Calculations on Pd9Ti2Te (P4/mmm, #123) with r2SCAN meta-GGA yield a real part of the dielectric function at 633 nm of 4.8 and a dielectric loss factor ε″ at 633 nm wavelength of 38.